h-BN (P63/mmc), complex of an O-for-N substitution and a Si-for-B substitution, at the measured lattice, charge +1, spin 1/2, about Cs symmetry, nucleus: Si with 2 N at 1.68 Å and 1 O at 1.75 Å, part of the defect and with the most spin by HSE06 -> ∫(ρ↑ − ρ↓) dV over the atom's Voronoi cell 0.582 electrons, l = 0 projected spin population in the atom's PAW sphere 0.119 electrons, atomic p spin population ρ_p (PAW sphere) 0.178 electrons, d-orbital spin population in the atom's PAW sphere 0.010 electrons
θ-Al2O3 (C2/m), Hf on Al's site next to Hf on Al's site, charge +1, spin 1/2, on the Al site with 6 O at a mean 1.93 Å and the Al site with 6 O at a mean 1.93 Å, about Cs symmetry, nucleus: Hf with 6 O at 2.02 to 2.15 Å, part of the defect and with the most spin, mean of 2 alike by DD-PBE0 on HSE06 geometries -> ∫(ρ↑ − ρ↓) dV over the atom's Voronoi cell 0.345 electrons
HfO2 (Pca21), Al on Hf's site next to Ti on Hf's site, charge 0, spin 1/2, about C1 symmetry, nucleus: Hf with 7 O at 2.05 to 2.29 Å, 3.57 Å from the atom with the most spin by DD-PBE0 on HSE06 geometries (remark: a lower, rearranged state exists; the electron may be partly the host's own) -> ∫(ρ↑ − ρ↓) dV over the atom's Voronoi cell 0.000 electrons
4H-CSi, complex of a Sc-for-Si substitution and O in an interstitial position, 4H polytype, charge +1, spin 1, on the quasi-cubic site of Si, about C1 symmetry, nucleus: Si with 1 O at 1.68 Å and 3 C at 1.84 to 1.86 Å, 2.63 Å from the atom with the most spin by DD-PBE0 on HSE06 geometries (remark: the ground state is unsure) -> ∫(ρ↑ − ρ↓) dV over the atom's Voronoi cell 0.013 electrons
hafnon (HfO4Si), complex of a Si-on-Hf antisite defect and an O vacancy, charge +1, spin 1/2, about Cs symmetry, nucleus: Hf with 8 O at 2.10 to 2.28 Å, 3.65 Å from the atom with the most spin by r2SCAN on HSE06 geometries (remark: this charge is never the stable one) -> ∫(ρ↑ − ρ↓) dV over the atom's Voronoi cell 0.012 electrons
bixbyite In2O3 (Ia-3), N on O's site next to Zn on In's site, charge -1, spin 1/2, on the In site with 6 O at a mean 2.19 Å, about C1 symmetry, nucleus: Zn with 5 O at 2.01 to 2.22 Å, part of the defect, 2.63 Å from the atom with the most spin by DD-PBE0 on HSE06 geometries -> ∫(ρ↑ − ρ↓) dV over the atom's Voronoi cell 0.016 electrons
quartz (O2Si) (P3221), complex of a N-for-O substitution and a S-for-O substitution, charge 0, spin 1/2, about C1 symmetry, nucleus: Si with 3 O at 1.60 to 1.61 Å and 1 S at 2.09 Å, 4.33 Å from the atom with the most spin by DD-PBE0 on HSE06 geometries -> ∫(ρ↑ − ρ↓) dV over the atom's Voronoi cell 0.011 electrons
wurtzite AlN (P63mc), Hf on Al's site next to a vacancy of N, charge +1, spin 1/2, about Cs symmetry, nucleus: Hf with 4 N at 2.04 to 2.88 Å, part of the defect and with the most spin by r2SCAN on HSE06 geometries -> ∫(ρ↑ − ρ↓) dV over the atom's Voronoi cell 0.351 electrons
hafnium zirconium oxide HfZrO4 (Pc), complex of a Mg-for-Hf substitution and a W-for-Hf substitution, polar orthorhombic phase, Hf and Zr in alternate (001) planes, charge -2, spin 1, about C1 symmetry, nucleus: Zr with 7 O at 2.07 to 2.31 Å, 3.4 Å from the atom with the most spin by PBEsol on HSE06 geometries -> ∫(ρ↑ − ρ↓) dV over the atom's Voronoi cell 0.013 electrons
beta-N4Si3, complex of a Ge-for-Si substitution and a Ge-for-Si substitution, charge -1, spin 1/2, about C1 symmetry, nucleus: Si with 4 N at 1.70 to 1.75 Å, 3.15 Å from the atom with the most spin by DD-PBE0 on HSE06 geometries (remark: this charge is never the stable one) -> ∫(ρ↑ − ρ↓) dV over the atom's Voronoi cell 0.007 electrons
Si, complex of substitutional Au and substitutional Se, charge +1, spin 1, about C3v symmetry, nucleus: Si with 4 Si at 2.35 to 2.36 Å, 5.84 Å from the atom with the most spin, mean of 3 alike by DD-PBE0 on HSE06 geometries (remark: the ground state is unsure) -> ∫(ρ↑ − ρ↓) dV over the atom's Voronoi cell 0.020 electrons
cubic diamond (C), substitutional Fe, charge -1, spin 1/2, about C3v symmetry, nucleus: C with 3 C at 1.49 to 1.52 Å and 1 Fe at 1.75 Å, 1.75 Å from the atom with the most spin, mean of 3 alike by r2SCAN on HSE06 geometries -> ∫(ρ↑ − ρ↓) dV over the atom's Voronoi cell 0.009 electrons
zinc oxide ZnO, Cr-for-Zn substitution, charge +1, spin 3/2, about Cs symmetry, nucleus: Cr with 4 O at 1.88 to 1.92 Å, part of the defect and with the most spin by HSE06 -> ∫(ρ↑ − ρ↓) dV over the atom's Voronoi cell 2.782 electrons, l = 0 projected spin population in the atom's PAW sphere 0.026 electrons, atomic p spin population ρ_p (PAW sphere) 0.029 electrons, d-orbital spin population in the atom's PAW sphere 2.720 electrons
β-Ga2O3, complex of a Cl-for-O substitution and a Li-for-Ga substitution, charge 0, spin 1/2, on the Ga site with 4 O at a mean 1.84 Å and the O site with 3 Ga at a mean 1.91 Å, about C1 symmetry, nucleus: Ga with 4 O at 1.83 to 1.86 Å, 3.28 Å from the atom with the most spin by HSE06 -> ∫(ρ↑ − ρ↓) dV over the atom's Voronoi cell -0.002 electrons, l = 0 projected spin population in the atom's PAW sphere -0.001 electrons, atomic p spin population ρ_p (PAW sphere) -0.002 electrons, d-orbital spin population in the atom's PAW sphere 0.001 electrons
gallium phosphide GaP, Hg-for-Ga substitution, charge 0, spin 1/2, about Cs symmetry, nucleus: P with 4 Ga at 2.36 to 2.37 Å, 3.76 Å from the atom with the most spin, mean of 2 alike by r2SCAN on HSE06 geometries (remark: probably depends on the cell's size; sensitive to the k-mesh) -> ∫(ρ↑ − ρ↓) dV over the atom's Voronoi cell 0.038 electrons
monoclinic ZrO2 (P21/c), Nb on Zr's site next to Y on Zr's site, charge -1, spin 1/2, about C1 symmetry, nucleus: Nb with 7 O at 2.01 to 2.28 Å, part of the defect and with the most spin by DD-PBE0 on HSE06 geometries -> ∫(ρ↑ − ρ↓) dV over the atom's Voronoi cell 0.749 electrons